{"formula": "ScIn2S4", "sg": "Imma", "case": "neutral Cu interstitial, 28-atom cell", "xc": "r2SCAN", "maximum atomic displacement in the host lattice [angstrom]": 2.474}
{"formula": "LaMgPdSi2", "sg": "I-4m2", "case": "neutral H_i, periodic cell with 25 atoms", "xc": "r2SCAN", "maximum atomic displacement in the host lattice [angstrom]": 0.082}
{"formula": "Cu3O8P2", "sg": "R3", "case": "neutral H_i, periodic cell with 26 atoms", "xc": "r2SCAN", "remark": "not the ground state", "maximum atomic displacement in the host lattice [angstrom]": 0.259}
{"formula": "AsSe5Y6", "sg": "C2/m", "case": "neutral O_i, periodic cell with 36 atoms", "xc": "r2SCAN", "maximum atomic displacement in the host lattice [angstrom]": 0.346}
{"formula": "BrCl2INb", "sg": "Immm", "case": "neutral Cu_i, periodic cell with 30 atoms", "xc": "r²SCAN+D3(BJ)", "maximum atomic displacement in the host lattice [angstrom]": 0.126}
{"formula": "La2PPd2Pt6", "sg": "Cm", "case": "neutral La_i, periodic cell with 33 atoms", "xc": "r2SCAN", "maximum atomic displacement in the host lattice [angstrom]": 2.691}
{"formula": "Hf9O3Re4", "sg": "P6_3/mmc", "case": "neutral N_i, periodic cell with 32 atoms", "xc": "r2SCAN", "maximum atomic displacement in the host lattice [angstrom]": 2.471}
{"formula": "AuMg7", "sg": "Fm-3m", "case": "neutral N_i, periodic cell with 64 atoms", "xc": "r2SCAN", "remark": "doubtful: the cell's symmetry or starting geometry may have kept it from a lower structure", "maximum atomic displacement in the host lattice [angstrom]": 1.412}
{"formula": "F2Fe2OS2Sr2", "sg": "I4/mmm", "case": "neutral O_i, periodic cell with 36 atoms", "xc": "PBEsol", "maximum atomic displacement in the host lattice [angstrom]": 0.495}
{"formula": "Ba3O9Ru2Sc", "sg": "P-3m1", "case": "neutral Ba_i, periodic cell with 30 atoms", "xc": "r2SCAN", "maximum atomic displacement in the host lattice [angstrom]": 0.803}
{"formula": "N5NbTi3Zr", "sg": "R3m", "case": "neutral V_Ti (site 3 of 3), periodic cell with 40 atoms", "xc": "r2SCAN", "remark": "doubtful: the cells may differ in a second way, such as a distortion that only some of them made, so their differences needn't come from the stated change", "maximum atomic displacement in the host lattice [angstrom]": 0.152}
{"formula": "Na4MgSi2Se6", "sg": "C2", "case": "neutral Se vacancy (site 1 of 3), 26-atom cell", "xc": "r2SCAN", "maximum atomic displacement in the host lattice [angstrom]": 0.344}
{"formula": "Y6BiSe5", "sg": "C2/m", "case": "neutral B interstitial, 36-atom cell", "xc": "r2SCAN", "maximum atomic displacement in the host lattice [angstrom]": 0.464}
{"formula": "Y3Al2", "sg": "P4/mbm", "case": "neutral H interstitial, 30-atom cell", "xc": "r2SCAN", "maximum atomic displacement in the host lattice [angstrom]": 0.114}
{"formula": "Ru6TaW", "sg": "P4/mmm", "case": "neutral B_i, periodic cell with 32 atoms", "xc": "r2SCAN", "maximum atomic displacement in the host lattice [angstrom]": 0.110}
{"formula": "InO2Sc3", "sg": "Pmmn", "case": "neutral Sc_i, periodic cell with 24 atoms", "xc": "r2SCAN", "maximum atomic displacement in the host lattice [angstrom]": 1.693}